First-principles data

We ran r2SCAN meta-GGA on F_O in low-density a-InGaZnO4 (5.24 g/cm³) (charge +1, as a fluoride ion, with F bonded to Ga at 1.88 Å, Ga at 1.98 Å, Zn at 2.49 Å) (remark: a learned potential made the glass) and found that its highest harmonic wavenumber of the defect's atoms, with the host held is 440 cm-1 and its Bader charge of that F is -0.78 e.